DFT results

## a parallel bilayer of GaSe-type AlSe in AbbA BccB stacking, sites lettered from the bottom, anions in capitals
optB86b-vdW results
remark: not checked against measurements
calculated band gap E_g: 1.68 eV

## Hf0.5Zr0.5O2:Ce (Pca2₁, Ce on 12.5% of cation sites), ε = +2% (biaxial), (111) film, Hf14Zr14Ce4O64 SQS supercell, uniform P reversal along the tetragonal-mediated path
HSE06 on r²SCAN+rVV10 geometries results
calculated band gap E_g (at the transition state): 3.97 eV

## Lu-substituted polar orthorhombic HfO2 with Lu on 6.25% of cation sites and 1.56% of the O sites vacant to compensate it, ε = 0% (biaxial), (111) film, Hf30Lu2O63 SQS supercell, uniform P reversal along the tetragonal-mediated path
HSE06 on r²SCAN+rVV10 geometries results
calculated band gap E_g (at the transition state): 5.51 eV

## tetragonal HfO2:Si,Ti (P42/nmc, 6.25% Si and 6.25% Ti relative to all cations), fully relaxed, single Hf28Si2Ti2O64 SQS
HSE06 on r²SCAN+rVV10 geometries results
remark: not checked against measurements; the tetragonal cell is distorted, and is tetragonal only on average
calculated band gap E_g (counting any defect levels): 4.64 eV

## monoclinic ZrO2, space group P21/c, doped with calcium (6.25% of cation sites) and containing 3.12% compensating oxygen vacancies, polar-phase (001) in-plane lattice, ε_∥ = +2%, this phase in its lowest-energy epitaxial orientation, single quasirandom Zr30Ca2O62 supercell
HSE06 on r²SCAN+rVV10 geometries results
remark: not checked against measurements
calculated band gap E_g (counting any defect levels): 4.95 eV

## wurtzite GaN with Zn on 37.5% of the cation sites and W on 12.5% of the cation sites, stress-free, one quasi-random Ga24Zn18W6N48 cell, lowest unconstrained path found for polarization reversal in 48 formula units
r²SCAN+rVV10 results
remark: a structure has almost no gap, so the k-mesh may be too coarse
calculated band gap E_g (at the transition state): 0.20 eV

## anatase TiO2 with 1 Zn for Ti and 2 F for O in 16 formula units, lowest arrangement found, stress-free, space group P-4m2
r²SCAN+rVV10 results
remark: not checked against measurements
calculated band gap E_g: 2.44 eV

## antipolar Pbca polymorph of HfO2 co-substituted with aluminum (3.12% of metal sites) and yttrium (3.12% of metal sites) and compensated by oxygen vacancies (1.56% of oxygen sites), fully relaxed, single Hf30AlYO63 SQS
r2SCAN results
remark: not checked against measurements
calculated band gap E_g (counting any defect levels): 4.68 eV

## (Sr, Si) co-doped layered hexagonal GaN with 8.33% Sr and 8.33% Si on the cation sites, layers held flat, fully relaxed, single Ga40Sr4Si4N48 SQS
r2SCAN results
remark: the same calculation in HSE06 missed its lab check
calculated band gap E_g (counting any defect levels): 1.53 eV

## a bilayer of WSSe (S-W-Se from the bottom) on WSSe (Se-W-S from the bottom) in AbA BcB stacking, under a vertical pressure of 8 GPa, sites lettered from the bottom, anions in capitals
rev-vdW-DF2 with spin-orbit coupling results
remark: not checked against measurements
calculated band gap E_g: 0.53 eV

## Mg and Ge co-doped wurtzite GaN (8.33% and 8.33% of cation sites, respectively), no applied stress, one quasirandom Ga40Mg4Ge4N48 supercell, single-domain homogeneous reversal by way of the h-BN-type structure
HSE06 on r²SCAN+rVV10 geometries results
calculated band gap E_g (at the transition state): 2.48 eV

## Hf0.5Zr0.5O2:Ti (Pca2₁, Ti on 12.5% of cation sites), (111) epitaxial film, biaxial strain of 0%, alloy modelled by one Hf14Zr14Ti4O64 SQS, spatially uniform switching by oxygen transit through the metal planes, via Pbcm
HSE06 on r²SCAN+rVV10 geometries results
calculated band gap E_g (at the transition state): 4.63 eV

## SrZrO3 perovskite (2 Ta_Zr + 1 Sr vacancy per 8 f.u.), energetically preferred among sampled configurations, mechanically free, P1 structure
HSE06 on r²SCAN+rVV10 geometries results
remark: not checked against measurements
calculated band gap E_g: 4.95 eV

## Sr and Hf co-doped wurtzite AlN (25% and 25% of cation sites, respectively), no applied stress, one quasirandom Al24Sr12Hf12N48 supercell, single-domain homogeneous reversal by way of the h-BN-type structure
HSE06 on r²SCAN+rVV10 geometries results
calculated band gap E_g (at the transition state): 2.15 eV

## Ho-substituted polar orthorhombic HfO2 with Ho on 6.25% of cation sites and 1.56% of the O sites vacant to compensate it, fully relaxed, single Hf30Ho2O63 SQS
PBEsol results
remark: not checked against measurements; 4f levels left out
calculated band gap E_g (counting any defect levels): 3.41 eV

## La-substituted polar orthorhombic HfO2 with La on 6.25% of cation sites, having compensating vacancies on 1.56% and uncompensated vacancies on 3.12% of its O sites, 0 GPa, one Hf30La2O61 quasirandom supercell, spatially uniform +P to −P switching, tetragonal pathway
HSE06 on r²SCAN+rVV10 geometries results
remark: an electronic state is unsure; the tetragonal structure is distorted
calculated band gap E_g (at the transition state): 1.71 eV

## bilayer of GaSe-type GaInSe2 (Se-Ga-In-Se from the bottom) on SnSe2 in AbC BaaB stacking, anion positions in capital letters, lowest plane first, strained to remove the lattice mismatch
r²SCAN+rVV10 results
remark: not checked against measurements
calculated band gap E_g: 0.67 eV

## perovskite CaTiO3 with 3 Ca replaced by Nd and 3 Ti by Al in a supercell of 8 formula units, one SQS supercell relaxed to zero stress, P1 symmetry
PBEsol results
remark: not checked against measurements; 4f levels left out
calculated band gap E_g: 2.24 eV

## zincblende GaN with 4.17% Dy cation substitution, fully relaxed, single Ga46Dy2N48 SQS
HSE06 on r²SCAN+rVV10 geometries results
remark: this method missed its lab check; 4f levels left out
calculated band gap E_g (counting any defect levels): 3.08 eV

## HfSe2 under SnSSe (S-Sn-Se from the bottom), AbC BaC-stacked bilayer, anion positions in capital letters, lowest plane first, strained to remove the lattice mismatch
rev-vdW-DF2 with spin-orbit coupling results
remark: not checked against measurements; rough, as the gap is nearly or fully closed
calculated band gap E_g: 0.04 eV

## polar orthorhombic (Pca21) Hf0.5Zr0.5O2 with Ga on 3.12% of the cation sites and P on 3.12% of the cation sites, stress-free, one quasi-random Hf15Zr15GaPO64 cell, uniform polarization reversal through the tetragonal structure
HSE06 on r²SCAN+rVV10 geometries results
remark: the tetragonal structure is distorted
calculated band gap E_g (at the transition state): 5.68 eV

## 180° DW on (010) in o-HfO2 (Pca21), tetragonal distortion flipped, polar layers in registry (local Pbca), strain perpendicular to P of 0% along a, -3% along b
HSE06 on r²SCAN+rVV10 geometries results
remark: not checked against measurements
calculated band gap E_g (of a single domain, on the supercell's k-mesh): 6.07 eV

## Sr-substituted polar orthorhombic Hf0.5Zr0.5O2 with Sr on 6.25% of cation sites and 3.12% of the O sites vacant to compensate it, polar-phase (111) in-plane lattice, ε_∥ = 0%, this phase in its lowest-energy epitaxial orientation, single quasirandom Hf15Zr15Sr2O62 supercell
PBEsol results
remark: not checked against measurements
calculated band gap E_g (counting any defect levels): 3.55 eV

## polar orthorhombic (Pca21) ZrO2 with Sr on 6.25% of the cation sites and Mo on 6.25% of the cation sites, fully relaxed, single Zr28Sr2Mo2O64 SQS
HSE06 on r²SCAN+rVV10 geometries results
remark: not checked against measurements
calculated band gap E_g (counting any defect levels): 3.28 eV